First-principles data

HSE06 predicts that the C-H pair (C_N–H_i) in β-Si3N4 (space group No. 176) (3-coordinate N site, mean N–Si bond length 1.73 Å, spin-only moments 0 μB (charge +2) and 1 μB (charge +1), charge +1 in a higher-lying local minimum) (remark: a lower electronic state was found; one charge is never the lowest (negative U); the pair isn't bound at some charges; one vibration describes it poorly; such values missed their lab check) has a Huang–Rhys factor S for relaxation in charge state +2 from the geometry of charge state +1 of 18, an effective vibrational quantum ħΩ at charge +2 along the generalized coordinate Q between charge states +2 and +1 of 72 meV, a Huang–Rhys factor S for relaxation in charge state +1 from the geometry of charge state +2 of 69, an effective vibrational quantum ħΩ at charge +1 along the generalized coordinate Q between charge states +2 and +1 of 46 meV and a PL band width W(0 K) for electron capture by the +2 state of 0.75 eV.

r2SCAN gives a Zn interstitial defect (Zn_i) in ZrSiO4 (space group No. 141) (remark: this charge state isn't settled) a Bader charge on Zn for defect charge state q = -1 of 0.38 e and a Bader charge on Zn for defect charge state q = -2 of 0.44 e.

rev-vdW-DF2//r2SCAN+rVV10 gives the reaction In(CH3)2* → InCH3* + CH3* (decomposition of an adsorbed fragment; the group's CH3 moves to a surface As atom that is bonded to its site, and its In atom bonds to a surface As atom that is two bonds from its site) at a threefold atom at the trench's edge and the dimer atom that it bears (Ga-CH3 and As-In(CH3)2) on otherwise clean GaAs(001)-β2(2×4) (2.55 nm² cell) (remark: r2SCAN+rVV10 missed its lab check on barriers; other bonds change too; the saddle covers only part of the step; the surface rearranged as it relaxed) an activation energy barrier (Ea) of 1.96 eV.

r2SCAN predicts that a Si dangling bond (backed by two Si and one O) with added O near the interface of SiO2 on Si0.75Ge0.25(001) strained to Si (Si0.75Ge0.25 side of interface 2, d = 0.8 Å) (remark: one site in one model; the site was built around H, so may be tight; a lower structure may be missing; the passivant also bonds to other atoms; not checked against measurements) has an E_bind of O (isolated-atom reference, positive = stable against loss of the atom), same charge +1 with and without the atom of 6.02 eV, an E_bind of O (isolated-atom reference, positive = stable against loss of the atom), same charge 0 with and without the atom of 6.26 eV, an E_bind of O (isolated-atom reference, positive = stable against loss of the atom), same charge -1 with and without the atom of 7.10 eV, an O binding energy Eb (free-atom reference, EF at the Si0.75Ge0.25 VBM, positive = bound) of 6.20 eV, an O binding energy Eb (free-atom reference, positive if bound, EF at Si0.75Ge0.25 midgap) of 6.49 eV and an energy gain on capture of a neutral O atom from vacuum (Fermi level at the Si0.75Ge0.25 conduction-band minimum, positive if exothermic) of 6.78 eV.

harmonic transition-state theory on rev-vdW-DF2 predicts that the reaction Mo(CH3NCH2)(N(CH3)2)3* → Mo(N(CH3)2)3* + CH3NCH2* on Si-terminated Mo5Si3(110) (remark: this method missed its lab check on barriers; further bonds break past the saddle) has a log10 of the rate constant of the forward reaction in s⁻¹ at 200 °C of 0.4, a log10 of the rate constant of the forward reaction in s⁻¹ at 300 °C of 2.6, a log10 of the rate constant of the forward reaction in s⁻¹ at 400 °C of 4.1 and a 300 °C reverse rate constant per site at unit coverages, log10(k/s⁻¹) of -10.5.

RPBE//rev-vdW-DF2 gives the reaction HCl* → Cl* + H* on Ni(111) (remark: the path may rise further; only an estimate, as no saddle converged; the reactant is unbound in this method, so this means little; the top lies below the separated reactants or products) a forward barrier Ea,fwd, referenced to the adsorbed reactant of -0.12 eV.

optB86b-vdW gives a bilayer of GaSe-type Ga2SSe (Se-Ga-Ga-S from the bottom) on GaS in AbbA AbbA stacking (stacking listed bottom to top, anions in uppercase, layers strained to a common in-plane lattice constant) (remark: not checked against measurements) a potential step (top vacuum minus bottom vacuum) of -271.5 mV.

HSE06 gives a Rh interstitial defect (Rh_i) in monoclinic HfO2 (charge 0, spin 1/2, about C1 symmetry, nucleus: Hf with 7 O at 2.04 to 2.24 Å, 4.05 Å from the atom with the most spin) (remark: hardly checked against measurements for such a metal; this charge is never the stable one; the isotropic part lacks core polarization) an isotropic hyperfine coupling constant of ¹⁷⁷Hf of 6.10 MHz and a ¹⁷⁷Hf anisotropic hyperfine parameter b (A∥ = a + 2b) of 0.80 MHz.

PBEsol ΔSCF on r2SCAN+rVV10 geometries gives a surface Al atom (bonded to 3 N; 2.1 Å below the adsorbate-free surface's top heavy atom) beside intact adsorbed pyridine on AlN(0001), with three F for every four top Al atoms (coverage 1.00 per nm²) (remark: its lab check passed, but had no case like this; the slab has an unscreened polarization field; the slab's own field lowers the top's lines by roughly 0.55 eV against the substrate's; a bond of the surface opens) an EB(Al 2p3/2) − EB(substrate Al 2p3/2) of 0.50 eV.

LAK on r2SCAN geometries gives an In atom (bonded to 5 O at 2.07 to 2.22 Å) (the lower in coupling of 2 such) in amorphous In-Zn oxide (In:Zn = 5:1) (defect-free, quenched sample 7) (remark: such values missed their lab check, which had only other elements; a learned potential made the glass) a ¹¹⁵In NQCC (C_Q) of 298 MHz.

r2SCAN+rVV10 gives a gain peak (mostly the antisymmetric C-H stretch of CH3 bonded to N) in the infrared difference spectrum (after less before, reacting groups only, field normal to the surface, 20 cm-1 line width) of the step SiMe3(NMe2) → SiMe3* + NMe2* on clean (100) face of silicon with p(2×2)-ordered buckled dimers (1.2 nm² per periodic cell) (remark: the product may have lower forms) a wave number (harmonic) of 2998 cm⁻¹.

r2SCAN+rVV10 gives the etch step (*Ge)2(*GeH)Ge(NH2) + HCl(g) → (*Ge)2GeCl(NH2) + *GeH2 (HCl breaking the Ge-Ge dimer bond) on dimerized Ge(100)-(2×1) with one terminal Ge-H bond per dimer atom (A_cell = 1.28 nm²) (remark: not checked against measurements; a proton is already shared or passed in the adsorbed state) an E_ads of the reactant (negative if bound) of -1.00 eV.